formula & system & method & remark & energy of the transition state less that on the clean surface, both relative to the gas [eV] \\
\hline
reaction MoOF$_4$* + Al* → MoOF$_3$* + AlF* on Mo(110) precovered with 14.3 Al per nm² & supercell area of 1.12 nm² & optB88-vdW//rev-vdW-DF2 & the same calculation in rev-vdW-DF2 missed its lab check on clean surfaces' barriers; the saddle has no imaginary mode on a rigid slab & 1.10 \\
the reaction Ir(cod)(Cp)* → Ir(cyclo[CCH2CH2CHCHCH2CH2CH])(Cp)* + H* on Ir(211) precovered with 7.7 NH per nm² & 1.82 nm² cell, cod: 1,5-cyclooctadiene & optB88-vdW//rev-vdW-DF2 & the same calculation in rev-vdW-DF2 missed its lab check on clean surfaces' barriers; the clean surface was searched harder than the layer; it binds differently on the clean surface & 2.70 \\
the reaction Ru(C6H6)(chd)* → Ru(cyclo[CH2CHCHCHCHCH])(C6H6)* + H* on Ru(10-15) precovered with 5.9 O per nm² & 1.69 nm² cell, chd: 1,3-cyclohexadiene & r2SCAN+rVV10//rev-vdW-DF2 & the same calculation in rev-vdW-DF2 missed its lab check on clean surfaces' barriers; the barrier may be far too high, as the path may not begin at the reactant's lowest pose; the layer rearranges into a higher form than its reference, and a lower one may exist; the search may have missed a lower arrangement of the layer; the barrier may be too low, as DFT didn't follow the whole path; the clean surface's value is doubtful & 1.24 \\
the reaction HCOOH* → HCOO* + H* on Rh(211) precovered with 1.7 (Cp) per nm² & 1.78 nm² cell & optB88-vdW//rev-vdW-DF2 & the same calculation in rev-vdW-DF2 missed its lab check on clean surfaces' barriers; the search may have missed a lower arrangement of the layer; the clean surface's cell may differ in width & -0.11 \\